Computed values

| Crystal | Symmetry | Case | Method | Remark | Surface energy [J/m2] | experiment |
|---|---|---|---|---|---|---|
| Al2O3 | C2/c | (110) surface, 9.3 Å film | optPBE-vdW | doubtful: it includes the strain energy of another functional's geometry | 1.46 | Al2O3 (phase not stated): mean surface energy = 0.905 J/m² (face) |
| RuY₃Ba (101̄0) | P6₃/mmc | 20.2 Å thick layer | r2SCAN | - | 0.58 | - |
| In₃AuCa₃Ge₂ (101̄0) | P6̄2m | 12.7 Å thick layer | r2SCAN+SOC | doubtful: it includes the strain energy of another functional's geometry | 0.85 | - |
| indium(II) iodide (001) | Pnna | 5.5 Å thick layer | SG4 | doubtful: it includes the strain energy of another functional's geometry | 0.00 | - |